Simulation summary

[r²SCAN] Al₂NiFe in P4/mmm: net magnetic moment μ = 0.00 μ_B/atom
[r²SCAN] LuPt2Cd in I4/mmm: net magnetic moment μ = 0.00 μ_B/atom